First-principles data

crystal  system  functional  remark  core-level Ru 3d5/2 binding-energy shift (relative to the substrate's own line) [eV]
clean RuAl(110) surface  surface Ru atom (bonded to 6 Al and 4 Ru, and to O of the adsorbate; level with the adsorbate-free surface's top heavy atom) beside reacted NO (split into N (on Al and Ru) and O (on Al and Ru)), at a coverage of 1.00/nm²  PBEsol ΔSCF on r2SCAN+rVV10 geometries  its lab check passed, but had no case like this; other products may be lower  0.02